Calculated properties

tetragonal RuRhAu2 [I-4m2, tetragonal] was studied in LDA, where its lowest zone-center optical phonon frequency (negative if imaginary) equals 131.3 cm-1.
Within r²SCAN, trigonal MgZrTeO6 [P312, trigonal] ((11-20)-plane biaxial strain: +3%, cell clamped out of plane) is found to have a lowest zone-center optical phonon frequency (negative if imaginary) of 71.61 cm-1.
Rb2PBr5 [I4mm] was studied in HSE06, where its lowest zone-center optical phonon frequency (negative if imaginary) equals 27.67 cm-1.
rhombohedral Be2CdZn2S5 [R3m, rhombohedral] (under 16 GPa) was studied in PBEsol, where its lowest zone-center optical phonon frequency (negative if imaginary) equals 22.66 cm-1, its mean electronic dielectric constant ε_∞ equals 6.199, its direction-averaged n(0) equals 2.490 and its signed birefringence (n_ε − n_ω) equals 0.125.
Within r²SCAN, In7N3As3Sb [Imm2] is found to have a lowest zone-center optical phonon frequency (negative if imaginary) of 27.20 cm-1.
tetragonal NbRuCo2 [P4/mmm, tetragonal] (sheared by +3% between the [001] and [110] axes) was studied in r²SCAN, where its lowest zone-center optical phonon frequency (negative if imaginary) equals 164.1 cm-1.
cubic LiZrIrNi [F-43m, cubic] was studied in SevenNet-l3i5 (machine-learned potential), where its lowest zone-center optical phonon frequency (negative if imaginary) equals 103.7 cm-1.
hexagonal close-packed Ti (sheared by +1.5% between the [11-20] and [1-100] axes) was studied in PBEsol, where its lowest zone-center optical phonon frequency (negative if imaginary) equals 126.6 cm-1.
Hf3Se2 [I4/mmm] (+0.5% uniaxial strain along [110]) was studied in r2SCAN+D3(BJ), where its lowest zone-center optical phonon frequency (negative if imaginary) equals 72.90 cm-1.
tetragonal Ga5PAs4 [I-4m2, tetragonal] ((001) in-plane biaxial strain of +0.8%) was studied in PBEsol, where its lowest zone-center optical phonon frequency (negative if imaginary) equals 60.87 cm-1.
orthorhombic PtPbSeTe [Pmn21, orthorhombic] was studied in optB88-vdW, where its lowest zone-center optical phonon frequency (negative if imaginary) equals 31.49 cm-1.
Ca3Nb2O8 [R-3m] was studied in r²SCAN, where its lowest zone-center optical phonon frequency (negative if imaginary) equals -91.57 cm-1.